DFT results

According to PBEsol, Ba2 H7 Tc1 (#8) has a mean distance d_avg of the 7 nearest atoms from the Tc site of 1.740 Å.